DFT results

MgCd3SeTe3 in P3m1 by HSEsol → calculated band gap 1.37 eV
full-Heusler TiFe2Ge in Fm-3m by BEEF-vdW → calculated band gap 0.17 eV
Sc-Pd-Ag compound Sc$_2$PdAg in Fm$\bar{3}$m, no. 225 by HSE06 hybrid DFT → calculated band gap 0.00 eV
ditantalum pentoxide in Pmmn, no. 59, -3% equibiaxial strain in (001) by HSE06 hybrid DFT → calculated band gap 4.35 eV; vs lab value: unstrained Ta2O5 (phase not stated): band gap 3.9 eV